DFT results

formula, space group, system, theory, remark, surface energy [J/m2]
CuGa3N20O56, C2, (110) face, r2SCAN+rVV10, may be polar, 0.24
CGeHf2, P6_3/mmc, (10-11) face, r²SCAN, -, 2.06
TiV4W, C2/m, (20-1) face, r²SCAN, -, 2.58
CuLiPd, P3m1, (0001) face, r²SCAN, -, 0.97
AsPt3Tl, P4/nmm, (001) face, r2SCAN+rVV10, -, 1.01
Ga16Ge8S7Te, I-4, (101) face, r²SCAN, may be polar, 0.77
B4Sr, P4/mbm, (221) face, r2SCAN+rVV10, -, 1.86
AsNb, P-6m2, (11-21) face, r²SCAN, -, 2.09
Li6TeO6, R-3, (0001) surface, r²SCAN, -, 0.57
scheelite-type KO4Tc, I4_1/a, (101) face, r²SCAN, -, 0.22
AgAlCdTe3, Cm, (112) face, r2SCAN+rVV10, -, 0.41
CGaTi3, Cmcm, (011) face, r²SCAN, -, 2.16